Simulation summary

Pt5Se6Te4 (P-1, #2), neutral platinum-on-tellurium antisite (site 1 of 2), 30-atom cell by DFT-HSE06 → average DOS within approximately ±0.4 eV of the Fermi level 0.167 states/eV per atom